Simulation summary

Compound & Symmetry & Functional & Result \\
\hline
RbZnInO$_{3}$ & P2$_{1}$/m & r2SCAN shifted to the HSE06 gap & lowest photon energy with direct absorption coefficient α$_{dir}$ ≥ 1 μm⁻¹ 2.98 eV; calculated E$_{onset}$ − E$_{g}$ 0.11 eV; lowest photon energy with direct absorption coefficient α$_{dir}$ ≥ 10 μm⁻¹ 4.24 eV; direct optical absorption coefficient α at λ = 589 nm 0.00 per μm; limiting efficiency of a 0.5-micrometre-thick solar cell based on the direct absorption spectrum 4.5 % \\
Ba$_{2}$Zn$_{3}$In$_{4}$Al & P$\bar{4}$m2 & r2SCAN & (ρλ)_max (worst transport axis) 37.2 ×10⁻¹⁶ Ω m² \\
LaMnInSe$_{3}$ & Pnma & r2SCAN & mean atomic spin moment of manganese including its induced spin density 4.89 μ_B \\
Fe2Si3 & P-4c2 & r2SCAN & conduction-band effective mass parallel to the ab plane 1.8 m0; m$_{e}$*[001] 4.5 m0 \\
Cs$_{2}$NaYCl$_{6}$ & Fm$\bar{3}$m & r2SCAN+rVV10 & electron effective mass 1.80 m0 \\
Li3Cr2PaSe6 & C2/m & r2SCAN & unscreened plasma frequency 1.22 eV; root-mean-square Fermi velocity 2.15 ×10⁵ m/s; ρ$_{0λ}$ product 76.6 ×10⁻¹⁶ Ω m²; minimum unscreened plasma frequency 0.60 eV; ω$_{p}$,max 1.52 eV; ρλ along the most favorable axis 51.9 ×10⁻¹⁶ Ω m² \\
HfRuGa & P-62m & r2SCAN & g(E$_{F}$) 0.68 per eV per atom \\
K$_{3}$La$_{3}$SnS$_{8}$ & R$\bar{3}$m & r2SCAN+rVV10 & conduction-band effective mass parallel to the ab plane 0.33 m0; m$_{e}$*[001] 1.3 m0 \\
C$_{9}$H$_{10}$O$_{4}$ & P2$_{1}$ & r2SCAN+rVV10 & ΔE(VB1–VB2) 0.00 eV \\
Fr$_{2}$YbF$_{4}$ & I4/mmm & r2SCAN & perceptual lightness L* 24; a* -3; CIE 1976 b* coordinate -9; metric chroma C*$_{ab}$ 10 \\
La2Mg16Pd & R3m & r2SCAN & calculated VBM–CBM gap 0.00 eV \\
LuP3O9 & Cc & r2SCAN & shortest P–O bond length 1.48 Å; shortest Lu–O bond length 2.18 Å \\